Computed values

DFT-PBEsol run on Pt₃Fe₃Cu₂ (Cmmm) finished: lowest optical phonon at the zone centre (negative if imaginary) = 86.84 cm⁻¹